crystal	space group	system	method	remark	result
Hf2SiGeO8	No. 65	-	DD-RSH-CAM	-	theoretical minimum direct band gap 4.603 eV
Hf4MoCN4	No. 107	-	MS0	-	near-Fermi-level density of states (DOS, window half-width ≈ 0.2 eV) 0.381 states/eV per atom
calcium chromium oxide (Ca2CrO4)	No. 139	AFM stacking of FM (110) layers	PBEsol	-	near-Fermi-level density of states (DOS, window half-width ≈ 0.4 eV) 0.501 states/eV per atom; maximum site-projected spin moment 1.558 μB; total energy with respect to the ferromagnetically initialized calculation 61.64 meV per Cr atom
C10CdMn2O10	No. 2	-	r2SCAN+rVV10	-	frequency of the lowest Γ-point optical mode (negative values denote imaginary frequencies) 52.90 cm⁻¹
Mo-Rh compound Mo2Rh3	No. 139	lattice parameters set to Hf2Rh3 values	PBEsol	-	near-Fermi-level density of states (DOS, window half-width ≈ 0.2 eV) 1.546 states/eV per atom
TaWSSe3	No. 164	at p = 6 GPa	HSE06+D3(BJ)	-	theoretical band gap 0.0 eV
Ta-Au compound TaAu3	No. 139	-	HSE06	-	Debye temperature from elastic constants 220.0 K
C12H12Br4CuN2	No. 2	-	PBEsol+DMFT	-	largest paramagnetic-state d-shell local moment at long times 0.048 μB; largest instantaneous d-electron local moment 0.348 μB; quasiparticle mass renormalization 1.014
Fr3HCl2	P-3m1	-	PBEsol	-	electron effective mass m* 0.42 m₀
IrCu4Ag	P3m1	-	r2SCAN	-	mass density 11.70 g/cm3; avg. NN distance r_NN 2.560 angstrom; length of lattice vector a 2.651 angstrom; length of lattice vector c 12.92 angstrom; average Cu-site bond length (12 nearest neighbors) 2.607 angstrom
dimorphite (As4S3)	No. 62	(001) plane strained biaxially by +1%	DD-r2SCANH	-	theoretical minimum direct band gap 3.605 eV
potassium oxide (K2O)	No. 136	-	LDA	-	electron effective mass m* 0.33 m₀
CdMg4S2Se3	No. 44	-	PBEsol	doubtful	orientationally averaged effective hole mass (harmonic average) 0.592 m₀
zirconium lead oxide (Zr3PbO)	No. 63	-	AM05	doubtful: it includes the strain energy of another functional's geometry	formation energy -1.2 eV per atom
iron nitride (Fe4N3)	No. 139	AFM stacking of FM (110) layers	rMS-RPBEl	doubtful: it includes the strain energy of another functional's geometry	energy difference E − E(FM start) 15.22 meV per Fe atom
MgAgCd2Te4	Ama2	on the lattice of MgAgZn2Te4	HSE06	-	theoretical band gap 0.0 eV